First-principles data

formula, space group, theory, E_f [eV/atom]
Na2ZnGeO4, Pmn21, r2SCAN meta-GGA, -1.86